tetragonal NiPdSi4 [P4/mmm, No. 123] | DFT-LDA (remark: doubtful: the cell and its end members may not have kept one structure) | NiSi2–PdSi2 mixing energy (Fm-3m endmembers as reference) 14.84 meV per atom
tetragonal MnFe2Al2In [I4/mmm, No. 139] | MACE-MPA-0 (machine-learned potential) (remark: doubtful: it relaxed to a cell whose proportions differ from the given one's by over 8%) | volume 14 Å3/atom
hexagonal V4InSiC2 [P-6m2, No. 187] | MACE-MPA-0 (machine-learned potential) | second-order elastic constant C44 80.97 GPa | νH 0.281 | polycrystalline longitudinal sound velocity 6.699 km/s | polycrystalline shear wave velocity 3.699 km/s | θD from elastic constants 530.8 K
hexagonal PbCdSSe [P63mc, No. 186], with the lattice vectors of HgCdSSe | HSE | calculated minimum direct band gap 1.851 eV